LaCoPO (space group P4/nmm) by r²SCAN => rigidity modulus 58 GPa, modulus of elasticity 148 GPa
La5Nb2O12 (space group C2/m) by r²SCAN => mean atomic volume 15.6 Å³ per atom
CuScSeS (space group C2/m) by the study of doping limits (r2SCAN+rVV10, against HSE06's band edges) => n-type pinning energy below the CBM 0.84 eV, E_pin(p-type) − E_VBM 0.05 eV
GaAl3As4 (space group I-43m) by r²SCAN => rigidity modulus 46 GPa, modulus of elasticity 114 GPa